Calculated properties

Compound; Symmetry; Theory; Result
Sr3La; P63/mmc; r²SCAN; "d(log moment)/d(log volume) 0.10; inverse volume compressibility 14.7 GPa"
In8Mg2Ca; C2/m; r²SCAN; "Fermi-level DOS projected onto Ca 3d orbitals (per eV per Ca atom) 0.35; Fermi-level DOS projected onto In 5s orbitals (per eV per In atom) 0.11; Fermi-level DOS projected onto In 5p orbitals (per eV per In atom) 0.33"